rock salt YP
functional: DFT-r2SCAN
ν$_{VRH}$: 0.212
polycrystalline longitudinal elastic wave velocity v$_{l}$: 6.374 km s⁻¹
polycrystalline transverse sound velocity: 3.854 km s⁻¹
Debye temperature from elastic constants: 446.4 K